An O atom (bonded to 1 In and 2 Ga; 2.93 Å from the defect) at interstitial H (charge -1; as H on metal; nearest metals Ga at 1.6 Å, In at 2.7 Å, Zn at 2.8 Å, In at 3.1 Å and Ga at 3.5 Å) in amorphous In-Ga-Zn oxide (In:Ga:Zn = 2:2:1) was studied in r2SCAN (remark: not checked against measurements; a learned potential made the glass; usually not the lowest form at this charge; includes a lasting rearrangement of the glass; without the cell's charged background, about 0.2 eV higher per unit of positive charge; with the core hole its sign may differ), where its initial-state O 1s binding-energy shift (relative to its element's mean in the defect-free film) equals 0.09 eV and its initial-state O 1s binding-energy shift (relative to the same atom without the defect) equals -0.12 eV.
Within r2SCAN, an O atom (bonded to 1 In and 3 Zn; 2.58 Å from the defect) at interstitial H (charge -1; as a hydroxyl; nearest metals Zn at 2.4 Å, In at 2.6 Å, In at 2.8 Å, In at 2.9 Å and In at 3.1 Å) in a-In–Ga–Zn–O with cation ratio In:Ga:Zn = 5:1:6 (remark: not checked against measurements; a learned potential made the glass; metals trap two of the electrons, and in HSE06 such forms are almost never as stable as charge +1; includes a lasting rearrangement of the glass; without the cell's charged background, about 0.2 eV higher per unit of positive charge; with the core hole its sign may differ) is found to have an initial-state O 1s binding-energy shift (relative to its element's mean in the defect-free film) of 0.54 eV and an initial-state O 1s binding-energy shift (relative to the same atom without the defect) of 0.05 eV.
An O atom (bonded to 2 In, 1 Ga and 1 Zn; 3.00 Å from the defect) at interstitial H (charge -1; as a hydroxyl; nearest metals Ga at 2.4 Å, Ga at 2.4 Å, In at 2.6 Å, In at 2.7 Å and In at 2.9 Å) in a-InGaZnO<sub>4</sub> (cooling rate 3 K/ps) was studied in r2SCAN (remark: not checked against measurements; a learned potential made the glass; metals trap two of the electrons, and in HSE06 such forms are almost never as stable as charge +1; without the cell's charged background, about 0.2 eV higher per unit of positive charge; with the core hole its sign may differ), where its initial-state O 1s binding-energy shift (relative to its element's mean in the defect-free film) equals 0.08 eV and its initial-state O 1s binding-energy shift (relative to the same atom without the defect) equals -0.40 eV.
An O atom (bonded to 1 Ga and 2 Zn; 2.40 Å from the defect) at interstitial H (charge -1; as a hydroxyl; nearest metals Zn at 2.4 Å, Zn at 2.4 Å, Ga at 2.5 Å, Zn at 2.6 Å and Ga at 2.8 Å) in amorphous In-Ga-Zn oxide (In:Ga:Zn = 4:2:3) was studied in r2SCAN (remark: not checked against measurements; a learned potential made the glass; it may ionize in a larger cell; metals trap two of the electrons, and in HSE06 such forms are almost never as stable as charge +1; without the cell's charged background, about 0.2 eV higher per unit of positive charge; with the core hole its sign may differ), where its initial-state O 1s binding-energy shift (relative to its element's mean in the defect-free film) equals -0.50 eV and its initial-state O 1s binding-energy shift (relative to the same atom without the defect) equals -0.57 eV.
Within r2SCAN, an O atom (bonded to 1 In, 1 Ga and 1 Zn; 1.98 Å from the defect) at interstitial H (charge +1; as a hydroxyl; nearest metals Ga at 2.4 Å, Ga at 2.4 Å, Zn at 2.4 Å, Ga at 2.7 Å and Zn at 2.9 Å) in a-In–Ga–Zn–O with cation ratio In:Ga:Zn = 1:2:1 (remark: not checked against measurements; a learned potential made the glass; without the cell's charged background, about 0.2 eV higher per unit of positive charge; with the core hole its sign may differ) is found to have an initial-state O 1s binding-energy shift (relative to its element's mean in the defect-free film) of -0.34 eV and an initial-state O 1s binding-energy shift (relative to the same atom without the defect) of 0.15 eV.
An O atom (bonded to 2 In and 2 Zn; 3.68 Å from the defect) at an O vacancy holding two H (charge +2; as one H on metal and a hydroxyl; the missing O was bonded to 3 In and 1 Zn; nearest metals Zn at 1.9 Å, In at 2.0 Å, In at 2.3 Å, In at 2.9 Å and Zn at 3.7 Å) in a-In–Ga–Zn–O with cation ratio In:Ga:Zn = 1:1:2 was studied in r2SCAN (remark: not checked against measurements; a learned potential made the glass; without the cell's charged background, about 0.2 eV higher per unit of positive charge; with the core hole its sign may differ), where its initial-state O 1s binding-energy shift (relative to its element's mean in the defect-free film) equals -0.08 eV and its initial-state O 1s binding-energy shift (relative to the same atom without the defect) equals 0.28 eV.
Within r2SCAN, an O atom (bonded to 3 In and 1 Ga; 3.37 Å from the defect) at an O vacancy (charge +2; the missing O was bonded to 2 In and 2 Zn; nearest metals Zn at 2.2 Å, In at 2.4 Å, In at 2.5 Å, Zn at 2.7 Å and Ga at 3.4 Å) in a-In–Ga–Zn–O with cation ratio In:Ga:Zn = 3:1:1 (remark: not checked against measurements; a learned potential made the glass; without the cell's charged background, about 0.2 eV higher per unit of positive charge; with the core hole its sign may differ) is found to have an initial-state O 1s binding-energy shift (relative to its element's mean in the defect-free film) of 0.67 eV and an initial-state O 1s binding-energy shift (relative to the same atom without the defect) of 0.25 eV.
An O atom (bonded to 2 In and 1 Ga; 3.24 Å from the defect) at an O vacancy holding one H (charge -1; as H on metal; the missing O was bonded to 2 In and 1 Ga; nearest metals In at 2.0 Å, In at 2.3 Å, Ga at 2.4 Å, Ga at 3.0 Å and Zn at 3.5 Å) in amorphous In-Ga-Zn oxide (In:Ga:Zn = 3:1:2) was studied in r2SCAN (remark: not checked against measurements; a learned potential made the glass; metals trap two of the electrons, and in HSE06 such forms are almost never as stable as charge +1; without the cell's charged background, about 0.2 eV higher per unit of positive charge; with the core hole its sign may differ), where its initial-state O 1s binding-energy shift (relative to its element's mean in the defect-free film) equals -0.01 eV and its initial-state O 1s binding-energy shift (relative to the same atom without the defect) equals -0.09 eV.
An O atom (bonded to 2 Ga and 1 Zn; 3.02 Å from the defect) at an O vacancy (charge 0; the missing O was bonded to 3 Ga; nearest metals Ga at 1.5 Å, Ga at 1.6 Å, Ga at 2.2 Å, Ga at 3.4 Å and Ga at 3.7 Å) in amorphous oxide of Ga and Zn in the atomic ratio 5:1 was studied in r2SCAN (remark: not checked against measurements; a learned potential made the glass; with the core hole its sign may differ), where its initial-state O 1s binding-energy shift (relative to its element's mean in the defect-free film) equals 0.03 eV and its initial-state O 1s binding-energy shift (relative to the same atom without the defect) equals -0.08 eV.
Within r2SCAN, an O atom (bonded to 1 In, 1 Ga and 2 Zn; 3.23 Å from the defect) at an O vacancy holding one H (charge +1; as H on metal; the missing O was bonded to 1 In and 3 Zn; nearest metals Zn at 1.9 Å, Zn at 1.9 Å, Zn at 1.9 Å, In at 2.4 Å and Zn at 3.4 Å) in a-In–Ga–Zn–O with cation ratio In:Ga:Zn = 1:1:4 (remark: not checked against measurements; a learned potential made the glass; without the cell's charged background, about 0.2 eV higher per unit of positive charge; with the core hole its sign may differ) is found to have an initial-state O 1s binding-energy shift (relative to its element's mean in the defect-free film) of 0.08 eV and an initial-state O 1s binding-energy shift (relative to the same atom without the defect) of 0.25 eV.
Within r2SCAN, an O atom (bonded to 1 In and 3 Zn; 3.07 Å from the defect) at an O vacancy (charge 0; the missing O was bonded to 2 In and 2 Zn; nearest metals Zn at 1.6 Å, In at 2.0 Å, Zn at 2.2 Å, In at 2.6 Å and Zn at 2.7 Å) in amorphous In-Zn oxide (In:Zn = 1:3) (remark: not checked against measurements; a learned potential made the glass; it may ionize in a larger cell; with the core hole its sign may differ) is found to have an initial-state O 1s binding-energy shift (relative to its element's mean in the defect-free film) of 0.58 eV and an initial-state O 1s binding-energy shift (relative to the same atom without the defect) of 0.00 eV.
An O atom (bonded to 2 Ga and 1 Zn; 3.05 Å from the defect) at interstitial H (charge -1; as H on metal; nearest metals Zn at 1.7 Å, Zn at 1.7 Å, Ga at 2.8 Å, Ga at 3.0 Å and Ga at 3.4 Å) in a-In–Ga–Zn–O with cation ratio In:Ga:Zn = 1:3:2 was studied in r2SCAN (remark: not checked against measurements; a learned potential made the glass; usually not the lowest form at this charge; without the cell's charged background, about 0.2 eV higher per unit of positive charge; with the core hole its sign may differ), where its initial-state O 1s binding-energy shift (relative to its element's mean in the defect-free film) equals 0.19 eV and its initial-state O 1s binding-energy shift (relative to the same atom without the defect) equals 0.02 eV.
Within r2SCAN, an O atom (bonded to 4 In; 3.05 Å from the defect) at interstitial H (charge -1; as H on metal; nearest metals Zn at 1.6 Å, Zn at 1.7 Å, In at 2.9 Å, In at 3.1 Å and Zn at 3.3 Å) in a-In–Ga–Zn–O with cation ratio In:Ga:Zn = 2:1:3 (remark: not checked against measurements; a learned potential made the glass; usually not the lowest form at this charge; without the cell's charged background, about 0.2 eV higher per unit of positive charge; with the core hole its sign may differ) is found to have an initial-state O 1s binding-energy shift (relative to its element's mean in the defect-free film) of 0.27 eV and an initial-state O 1s binding-energy shift (relative to the same atom without the defect) of 0.10 eV.
An O atom (bonded to 3 In and 1 Zn; 3.88 Å from the defect) at an O vacancy (charge +2; the missing O was bonded to 4 In and 1 Zn; nearest metals Zn at 2.2 Å, In at 2.5 Å, In at 2.6 Å, In at 2.7 Å and In at 2.8 Å) in amorphous oxide of In and Zn in the atomic ratio 5:1 was studied in r2SCAN (remark: not checked against measurements; a learned potential made the glass; without the cell's charged background, about 0.2 eV higher per unit of positive charge; with the core hole its sign may differ), where its initial-state O 1s binding-energy shift (relative to its element's mean in the defect-free film) equals 0.47 eV and its initial-state O 1s binding-energy shift (relative to the same atom without the defect) equals 0.14 eV.
Within r2SCAN, an O atom (bonded to 2 In and 1 Ga; 2.99 Å from the defect) at an O vacancy holding two H (charge 0; as two H on metals; the missing O was bonded to 2 Ga and 1 Zn; nearest metals Ga at 1.9 Å, Zn at 1.9 Å, Ga at 2.2 Å, Ga at 2.8 Å and In at 3.6 Å) in a-In–Ga–Zn–O with cation ratio In:Ga:Zn = 2:1:1 (remark: not checked against measurements; a learned potential made the glass; includes a lasting rearrangement of the glass; with the core hole its sign may differ) is found to have an initial-state O 1s binding-energy shift (relative to its element's mean in the defect-free film) of 0.04 eV and an initial-state O 1s binding-energy shift (relative to the same atom without the defect) of 0.02 eV.
Within r2SCAN, an O atom (bonded to 2 Ga and 1 Zn; 3.55 Å from the defect) at an O vacancy (charge +2; the missing O was bonded to 1 Ga and 2 Zn; nearest metals Zn at 2.5 Å, Zn at 2.5 Å, Ga at 2.9 Å, Ga at 3.1 Å and Ga at 3.4 Å) in amorphous Ga-Zn oxide (Ga:Zn = 1:2) (remark: not checked against measurements; a learned potential made the glass; includes a lasting rearrangement of the glass; without the cell's charged background, about 0.2 eV higher per unit of positive charge; with the core hole its sign may differ) is found to have an initial-state O 1s binding-energy shift (relative to its element's mean in the defect-free film) of 0.10 eV and an initial-state O 1s binding-energy shift (relative to the same atom without the defect) of -0.12 eV.